Task: estimate the DFT-r2SCAN result for ScYLu2O6 (space group R32) (under 3 GPa).
Answer: calculated band gap 3.45 eV

Task: estimate the DFT-r2SCAN result for Fe7PtMnNi5 (space group P4mm).
Answer: calculated band gap 0.00 eV

Task: estimate the GW (G0W0 from PBEsol) result for W2SSe3 (space group P3m1) (uniaxially strained by +1.5% along [1-100]).
Answer: calculated band gap 1.23 eV

Task: estimate the GLLB-SC result for spinel HgAl2S4.
Answer: calculated band gap 2.30 eV